DFT results

r2SCAN+D3(BJ) gives BiSbSTe2 (Cm) (uniaxial strain ∥ [010]: +1%) a lowest optical phonon frequency at Γ (imaginary shown as negative) of -40.61 1/cm.

SevenNet-l3i5 (machine-learned potential) gives W2VC2Si (Cm) a lowest optical phonon frequency at Γ (imaginary shown as negative) of 118.7 1/cm.

PBEsol gives VMo2 (C2/m) a lowest optical phonon frequency at Γ (imaginary shown as negative) of 188.4 1/cm.

PBEsol predicts that Hf2IrPtCu2Al2 (P-4m2) has a lowest optical phonon frequency at Γ (imaginary shown as negative) of 32.57 1/cm, a basal-plane resistivity due to electron-phonon scattering at 300 K of 94.78 uOhm cm, a phonon contribution to the c-axis resistivity at 300 K of 95.19 uOhm cm, an e-ph coupling constant of 1.156 and a mean free path of electrons at 300 K of 1.826 nm.

Stillinger-Weber (force field) predicts that Cd4S2SeTe (I-4) has a lowest optical phonon frequency at Γ (imaginary shown as negative) of 97.56 1/cm.

PBEsol gives ZrVCu2Ge4 (P4mm) a lowest optical phonon frequency at Γ (imaginary shown as negative) of 97.90 1/cm, a basal-plane resistivity due to electron-phonon scattering at 300 K of 27.14 uOhm cm, a phonon contribution to the c-axis resistivity at 300 K of 69.08 uOhm cm, an e-ph coupling constant of 0.200 and a mean free path of electrons at 300 K of 10.53 nm.

PBEsol predicts that BeMgSn2As4 (I-4) has a lowest optical phonon frequency at Γ (imaginary shown as negative) of 64.63 1/cm.

r2SCAN predicts that BaCuAs (P-6m2) has a lowest optical phonon frequency at Γ (imaginary shown as negative) of 97.14 1/cm.

r2SCAN gives Hf5Ga2C3 (R-3m) (at 12 GPa) a lowest optical phonon frequency at Γ (imaginary shown as negative) of 54.82 1/cm.

r2SCAN gives CsRbSeF6 (P3m1) a lowest optical phonon frequency at Γ (imaginary shown as negative) of 65.54 1/cm.

r2SCAN predicts that Bi6WO12 (R-3) (+4.5% shear strain between [1-100] and [11-20]) has a lowest optical phonon frequency at Γ (imaginary shown as negative) of 61.47 1/cm, a one-third of the trace of the high-frequency dielectric tensor of 6.027 and a directionally averaged long-wavelength refractive index of 2.455.

r2SCAN gives Ba2IrZnO6 (Fm-3m) (at 6 GPa) (remark: not the ground state) a lowest optical phonon frequency at Γ (imaginary shown as negative) of 129.5 1/cm.

MACE-MPA-0 (machine-learned potential) gives NbRuCu (P63/mmc) a lowest optical phonon frequency at Γ (imaginary shown as negative) of 85.04 1/cm.

PBEsol predicts that BeZn4Se3Te2 (Imm2) has a lowest optical phonon frequency at Γ (imaginary shown as negative) of 46.09 1/cm.

r2SCAN predicts that In2GaAlN4 (P3m1) has a lowest optical phonon frequency at Γ (imaginary shown as negative) of 66.53 1/cm, an average κ_L at 300 K of 54.13 W m-1 K-1, a lattice thermal conductivity perpendicular to the c axis at 300 K of 63.74 W m-1 K-1, a κ_ph ∥ c at 300 K of 34.91 W m-1 K-1 and an isotopically pure lattice thermal conductivity κ_pure at 300 K, averaged over x, y and z of 55.03 W m-1 K-1.

PET-OMat-S (machine-learned potential) gives In3VO4 (Imm2) a lowest optical phonon frequency at Γ (imaginary shown as negative) of 20.93 1/cm.